Computed values

1. ReCrB₂ [Amm2]: HSEsol density of states N(E) averaged over approximately EF ± 0.2 eV 0.414 states/eV per atom, ⟨vF⟩ 5.782 10⁵ m/s
2. PdNi2AgIn2 [Cmmm]: HSE03 frequency of the lowest Γ-point optical mode (negative values denote imaginary frequencies) 27.49 cm^-1
3. Co₂FeAl [Fm3̄m], uniaxially strained by +1.5% along [111], zero transverse strain: DFT-PBEsol calculated electronic band gap 0.00 eV
4. Ba₃La₂Y₂O₉ [R3]: MGGAC mh* (harmonic average over directions) 1.426 mₑ
5. Mg2PdNi [P4/mmm]: DFT-r2SCAN length of lattice vector a 4.219 angstrom, length of lattice vector c 3.314 angstrom, crystal density 6.017 g/cm3, avg. NN distance rNN 2.682 angstrom
6. InFeB₂O₆ [R3̄]: mTASK (remark: not the ground state) largest local magnetic moment (spin contribution) 4.350 Bohr magnetons
7. Cu3Au-type Ni₃In, +1.2% strain applied along the [001] axis: r²SCAN+rVV10 density of states N(E) averaged over approximately EF ± 0.2 eV 0.688 states/eV per atom, ⟨vF⟩ 2.946 10⁵ m/s, spin polarization around the Fermi energy -63.84 %, largest local magnetic moment (spin contribution) 0.364 Bohr magnetons
8. W₂NbC₂Si [Amm2]: optPBE-vdW (remark: doubtful: it includes the strain energy of another functional's geometry) enthalpy of formation -0.08 eV per atom
9. Heusler FeCo₂In: PET-OMat-S (machine-learned potential) (remark: without LO-TO splitting) ω_max(Γ) 231 cm^-1
10. BeZn4SSe4 [R3m]: DFT-PBEsol me* 0.13 mₑ
11. ZrTiPd [P4/nmm], +0.8% biaxial strain in the (001) plane: MACE-MPA-0 (machine-learned potential) volume per atom 18.2 Å³/atom
12. Ti₂MoRu [P4/mmm]: SCAN enthalpy of formation -0.50 eV per atom
13. L10 VPt: TPSS density of states N(E) averaged over approximately EF ± 0.2 eV 0.680 states/eV per atom, ⟨vF⟩ 4.654 10⁵ m/s
14. RuRh₃Sn₈ [P422]: DFT-HSE06 volume per atom 19.4 Å³/atom
15. Ti₃Pd₅ [P4/mmm], +3% biaxial strain parallel to (001): DFT-r2SCAN length of lattice vector a 3.374 angstrom, length of lattice vector c 11.16 angstrom, crystal density 8.831 g/cm3, avg. NN distance rNN 2.683 angstrom, shortest Pd nearest-neighbour distance 2.660 angstrom, longest Pd bond length in the first coordination shell 3.374 angstrom [expt.: unstrained Ti3Pd5 (tetragonal tP8, P4/mmm): a = 3.263, c = 11.436 Å]
16. Pb₆SSe₃Te₂ [Pmm2]: MS2 calculated Eg (direct) 0.388 eV
17. Ca₂Cu₃Ga [Cm]: DFT-PBEsol frequency of the lowest Γ-point optical mode (negative values denote imaginary frequencies) 101.3 cm^-1, λep 0.367, electronic mean free path at T = 300 K 5.329 nm
18. SrScAgSe₃ [Cmcm]: DFT-HSE06 enthalpy of formation -1.57 eV per atom
19. NaOsF₆ [R3̄]: SevenNet-0 (machine-learned potential) frequency of the lowest Γ-point optical mode (negative values denote imaginary frequencies) -65.31 cm^-1
20. ordered MgSe₀.₅Te₀.₅ [P3m1]: DFT-PBEsol volume per atom 29.6 Å³/atom
21. Pb₃Hg₅S₆Se₂ [P3m1]: DFT-r2SCAN (remark: without LO-TO splitting) ω_max(Γ) 267 cm^-1
22. NaLuSb₂O₆ [R3]: r²SCAN+D3(BJ)-ATM frequency of the lowest Γ-point optical mode (negative values denote imaginary frequencies) 96.63 cm^-1, average high-frequency dielectric constant 4.260, static refractive index n(0) averaged over directions 2.064, signed birefringence (nε − nω) 0.002
23. Na₂TiF₆ [P3̄1m]: DFT-PBEsol calculated electronic band gap 5.02 eV
24. MoCo2Au2 [P-3m1]: DFT-HSE06 frequency of the lowest Γ-point optical mode (negative values denote imaginary frequencies) 31.19 cm^-1
25. VRuCoSi₃ [R3m], +2% biaxial strain parallel to (0001): DFT-HSE06 density of states N(E) averaged over approximately EF ± 0.2 eV 0.417 states/eV per atom, E(ε) − E(0) 11.62 meV/atom, average in-plane stress (tensile positive) 6.526 GPa
26. NbMoGe₄ [C2/m]: DFT-r2SCAN crystal density 8.482 g/cm3, avg. NN distance rNN 2.718 angstrom, length of lattice vector a 8.998 angstrom, b-axis length 3.346 angstrom, length of lattice vector c 6.717 angstrom, conventional unit cell angle β 111.8 degrees
27. PdCu₂ [P3̄m1]: DFT-r2SCAN calculated electronic band gap 0.00 eV
28. Cs₂K₂OIBr [I4mm]: DFT-HSE06 me* 0.38 mₑ
29. AuAgCl6 [P312], +3.38% shear strain between [0001] and [1-100]: DFT-r2SCAN avg. NN distance rNN 2.402 angstrom, shortest Cl nearest-neighbour distance 2.375 angstrom, longest Cl bond length in the first coordination shell 2.682 angstrom
30. ordered CdS₀.₅Se₀.₅ [I4₁/amd], +0.75% biaxial strain parallel to (001): DFT (LDA) volume per atom 20.9 Å³/atom
31. stannite Cu₂HgSiTe₄ [I4̄2m]: DFT-r2SCAN frequency of the lowest Γ-point optical mode (negative values denote imaginary frequencies) 36.22 cm^-1
32. ordered Sn₀.₅Si₀.₅O₂ [Pnc2]: rigid-ion Morse (force field) bulk modulus K 176 GPa